{"formula": "CeSb (cerium antimonide)", "sg": "Fm-3m, cubic", "case": "-2% biaxial strain in the (001) plane", "lab value": "unstrained CeSb (Fm-3m): band gap 0 eV (a metal, no gap)", "xc": "PBEsol", "calculated energy gap [eV]": 0.0}
{"formula": "Zr₂S₃Se", "case": "isolated sheet", "xc": "PBEsol", "calculated energy gap [eV]": 0.7}
{"formula": "Ga₂AsSb", "sg": "Pmm2, orthorhombic", "lab value": "GaAs0.5Sb0.5 (alloy, F-43m): band gap 0.81 eV", "xc": "HSEsol", "calculated energy gap [eV]": 0.6}
{"formula": "PbTiS₃", "sg": "Pm-3m, cubic", "xc": "PBE", "calculated energy gap [eV]": 0.0}
{"formula": "SrAl₂Ge₂", "sg": "P-3m1, trigonal", "case": "on the lattice of SrAl2Si2", "xc": "PBE", "calculated energy gap [eV]": 0.0}
{"formula": "2H-lead(II) iodide", "case": "-2.25% biaxial strain in the (0001) plane", "lab value": "unstrained PbI2 (P-3m1): band gap 2.6 eV (300 K)", "xc": "GW (G0W0 from LDA)", "calculated energy gap [eV]": 3.1}
{"formula": "Ga₂SeS", "sg": "P-6m2, hexagonal", "xc": "optB88-vdW", "calculated energy gap [eV]": 0.8}
{"formula": "ZnCd₃S₃Se", "sg": "P1, triclinic", "case": "P1 order with 46% unlike pairs", "xc": "HSE06@PBE", "calculated energy gap [eV]": 2.0}